Computed values

| Formula | Symmetry | System | Theory | Remark | Result | measured |
|---|---|---|---|---|---|---|
| FePt3 | P4/mmm | - | PBEsol | - | density of states within about 0.4 eV of the Fermi level 0.926 states/eV per atom; largest spin moment on one atom 3.301 μB | FePt3 (phase not stated): ordered moment = 3.3 μB (for Fe) |
| TiCu2Al | Fm-3m | calcium substitutional on titanium, substitution level 1/8 | HSE06 | - | density of states within about 0.4 eV of the Fermi level 0.266 states/eV per atom | - |
| Co2AgCu | I4/mmm | neutral Ag vacancy, 36-atom cell, from the pure elements | r²SCAN+rVV10 | - | formation energy 1.1 eV | - |
| Ru3GeSi2 | P4/mmm | (1 1 0)-oriented surface, thickness t = 8.3 Å | r2SCAN | - | surface energy 1.6 J/m² | - |
| Mg2ScCu | I4/mmm | - | PET-OMat-S (machine-learned potential) | - | formation energy -0.1 eV per atom | - |
| Ca2Rh3AlSi4 | P-4m2 | neutral silicon vacancy (site 1 of 3), 30-atom cell, μi = μi(pure element) | HSE06 | doubtful: it includes the strain energy of another functional's geometry | formation energy 1.6 eV | - |
| t-lanthanum orthoniobate | - | arsenic substitutional on niobium, substitution level 1/10 | HSE06 | - | substitution energy 4.8 eV | - |
| MgMoF6 | C2/m | - | HLE16 | - | net magnetic moment 0.2 μB per atom | - |
| ordered PdIn0.5Ga0.5 | P4/mmm | - | r2SCAN | - | density of states within about 0.4 eV of the Fermi level 0.318 states/eV per atom | - |
| Cu4CrSe4 | I-42m | neutral chromium vacancy, 36-atom cell, μi = μi(pure element) | SevenNet-l3i5 (machine-learned potential) | - | formation energy 0.6 eV | - |
| RhBiSe | P2_13 | (0 0 1)-oriented surface, thickness t = 9.4 Å | PBEsol+DMFT | - | largest lasting moment of a d shell in the paramagnet 0.037 μB; largest instantaneous moment of a d shell 1.195 μB | - |
| K2NaIrH6 | Fm-3m | - | SevenNet-l3i5 (machine-learned potential) | - | volume 13 Å³ per atom | - |
| Mn2ZnC | R-3m | (11-20) surface, 8.4 Å film | r2SCAN | doubtful | surface energy 2.0 J/m² | - |
| potassium biselenite (KHSeO3) | P-1 | (0 0 1)-oriented surface, thickness t = 11.7 Å | PBEsol | - | surface energy 0.1 J/m² | - |
| CaRuIrSi2 | I-4m2 | neutral Ir vacancy, 25-atom cell, from the pure elements | LDA | doubtful: it includes the strain energy of another functional's geometry | formation energy 3.3 eV | - |
| ordered In0.5Ga0.5S0.5Te0.5 | R3m | free-standing 2D crystal, 3-layer | r²SCAN+D3(BJ)-ATM+SOC | - | mean electron effective mass 0.20 electron masses | - |